Crystal & Symmetry & measured & Theory & Result \\
\hline
Re2O5 & Cmmm & Re2O5 (tetragonal): density 7 g/cm³ & DFT (r2SCAN) & crystal density 8.38 g cm⁻³; decomposition energy (negative if stable) 81 meV/atom; total DOS at the Fermi energy 0.22 per eV per atom \\
LiBaAgS2 & P3m1 & - & r²SCAN+rVV10 & crystal density 4.54 g cm⁻³; decomposition energy (negative if stable) 29 meV/atom; atomisation energy per atom 4.08 eV/atom \\
ReZn & P6̄m2 & - & DFT (PBEsol) & crystal density 14.67 g cm⁻³; total DOS at the Fermi energy 0.55 per eV per atom \\
Al₂H₂Sr & P3̄m1 & - & DFT (r2SCAN) & crystal density 2.83 g cm⁻³; decomposition energy (negative if stable) 29 meV/atom; atomisation energy per atom 3.10 eV/atom; total DOS at the Fermi energy 0.05 per eV per atom \\